DFT results

[r²SCAN] GdCmV₂O₈ (I4̄m2): number of electrons in occupied 5d states per Gd atom = 1.1, VBM-referenced center of mass of the occupied Gd 5d partial DOS = -3.28 eV, number of electrons in occupied 4f states per Gd atom = 7.1, VBM-referenced center of mass of the occupied Gd 4f partial DOS = -2.78 eV, number of electrons in occupied 6d states per curium atom = 1.1, centroid of the occupied Cm 6d PDOS (VBM set to zero) = -3.31 eV
[r2SCAN+rVV10] CsRbMoSeS₂ (C2/m): Mo–S nearest-neighbor distance = 2.24 Å, Mo–Se nearest-neighbor distance = 2.37 Å, Rb–S nearest-neighbor distance = 3.31 Å, Cs–S nearest-neighbor distance = 3.56 Å
[r²SCAN] Mg₃Cu₈In intermetallic (R3m): bare conduction-electron plasma energy E_p = 6.24 eV, lowest principal unscreened plasma frequency = 6.00 eV, position of the lowest plasmon resonance = 11.76 eV, −ε′/ε″ (633 nm) = 0.84, solar absorptance of an opaque sample = 22 %, T_lum (film thickness 10 nm) = 32 %
[r²SCAN] GdOs₂GeSi (I4mm): average volume of gadolinium atoms by Bader partitioning = 16.7 Å^3, average volume of osmium atoms by Bader partitioning = 21.2 Å^3, average volume of germanium atoms by Bader partitioning = 16.2 Å^3, average volume of silicon atoms by Bader partitioning = 11.6 Å^3
[r²SCAN] iridium zinc boride (Ir₄ZnB₃) (Pmmm): Fermi-level density of states = 0.27 per eV per atom
[r2SCAN+U] samarium manganese oxide (SmMn₇O₁₂) (Im3̄): Fermi-level density of states = 0.15 per eV per atom
[r2SCAN+U] cesium thallium neptunium bromide (Cs₂TlNpBr₆) (Pmmn): V/N = 45.3 Å³/atom
[HSE] Na8CeO6 (R-3): theoretical direct band gap = 4.35 eV, bandgap calculated with spin–orbit coupling (SOC) = 4.26 eV
[r²SCAN] ordered RuGa₀.₅Al₀.₅ (P4/mmm): Fermi-level density of states = 0.80 per eV per atom
[r2SCAN+U+rVV10] Na6VBr6Cl2 (Fm-3m): maximum local spin magnetic moment μ_spin within a sphere = 2.61 Bohr magnetons
[r2SCAN+U+rVV10] Ni(PF6)2 (P-1): average volume of nickel atoms by Bader partitioning = 8.8 Å^3, average volume of phosphorus atoms by Bader partitioning = 2.2 Å^3, average volume of fluorine atoms by Bader partitioning = 12.3 Å^3
[r²SCAN] La₂Pt₄Ga₃ intermetallic (Cmce): Fermi-level density of states = 0.50 per eV per atom
[HSE] ordered AuBr₀.₇₅Cl₀.₂₅ (Cmm2): theoretical direct band gap = 2.54 eV, bandgap calculated with spin–orbit coupling (SOC) = 2.50 eV, theoretical minimum direct band gap with spin-orbit coupling = 2.50 eV
[r2SCAN+U shifted to the HSE06 gap] Ba2FeScO5 (P21/m): refractive index in the long-wavelength limit = 1.99, electronic dielectric constant = 3.95, index of refraction n for 589 nm light = 2.04, Δn (long-wavelength limit) = 0.016, birefringence Δn at 589 nm = 0.018, Abbe value = 28
[r2SCAN+rVV10] silver gold tin telluride (Ag₂AuSnTe₄) (I4̄2m): color coordinate L* = 54, CIE a* = 5, b* (CIELAB color) = -10, chroma C* = 11
[r²SCAN] Sr2AuO2F (R-3m): average QTAIM charge of Sr = 1.62 e, average QTAIM charge of Au = 0.21 e, average QTAIM charge of O = -1.28 e, average QTAIM charge of F = -0.88 e
[r²SCAN] nickel germanide (Ni₃Ge) (I4/mmm): Fermi-level density of states = 0.54 per eV per atom
[r2SCAN+rVV10] rubidium mercury plutonium selenide (RbHgPuSe₃) (Cmcm): plutonium site moment = 4.87 Bohr magnetons
[r²SCAN] MnNiRh₁₄ intermetallic (P4/mmm): V/N = 13.6 Å³/atom
[r2SCAN + SOC] Cs₂H₂As₂O₇ (C2/c): valence-band spin-splitting energy = 0.00 meV, valence-band spin-splitting coefficient α = 0.00 eV Å, conduction-band spin splitting = 0.00 meV, linear spin-splitting coefficient of the conduction band = 0.00 eV Å
[r²SCAN] Hf2Zr6Pd3Ag (P4/mmm): number of electrons in occupied 5d states per Hf atom = 2.9, band center ε_5d − E_F of occupied Hf states = -1.94 eV, number of electrons in occupied 4d states per Zr atom = 3.1, band center ε_4d − E_F of occupied Zr states = -1.63 eV, number of electrons in occupied 4d states per Pd atom = 9.2, band center ε_4d − E_F of occupied Pd states = -3.89 eV
[r2SCAN+rVV10] GaBi2 (P6/mmm): average volume of gallium atoms by Bader partitioning = 24.6 Å^3, average volume of bismuth atoms by Bader partitioning = 31.0 Å^3
[r²SCAN] lithium ruthenium hydride (Li₃RuH₇) (P4₂/mnm): number of electrons in occupied 4d states per Ru atom = 7.6, VBM-referenced center of mass of the occupied Ru 4d partial DOS = -1.73 eV, number of electrons in occupied 1s states per H atom = 1.2, VBM-referenced center of mass of the occupied H 1s partial DOS = -3.07 eV
[r2SCAN+rVV10] BaSrHgAs2 (Cmc21): theoretical band gap = 0.43 eV